Computed values

G0W0 with the Bethe-Salpeter equation (from r2SCAN) predicts that cubic KMgAlF6 [No. 216] has a calculated optical band gap (G0W0-BSE) of 11.23 eV, an energy of the lowest-lying direct excitonic state at the G₀W₀+BSE level of 11.23 eV and a calculated exciton binding energy included in the optical gap of 1.61 eV.

G0W0 with the Bethe-Salpeter equation (from r2SCAN) predicts that Ca2PO3N [Pnma] has a calculated optical band gap (G0W0-BSE) of 5.98 eV, an energy of the lowest-lying direct excitonic state at the G₀W₀+BSE level of 5.98 eV and a calculated exciton binding energy included in the optical gap of 0.59 eV.

G0W0 with the Bethe-Salpeter equation (from r2SCAN) predicts that cubic CsSrCl3 [No. 221] (remark: estimated for the indirect exciton, with the direct one at 7.49 eV) has a calculated optical band gap (G0W0-BSE) of 7.31 eV.

G0W0 with the Bethe-Salpeter equation (from r2SCAN) predicts that tetragonal BaMgNH [No. 129] has a calculated optical band gap (G0W0-BSE) of 2.90 eV, an energy of the lowest-lying direct excitonic state at the G₀W₀+BSE level of 2.94 eV and a calculated exciton binding energy included in the optical gap of 0.31 eV.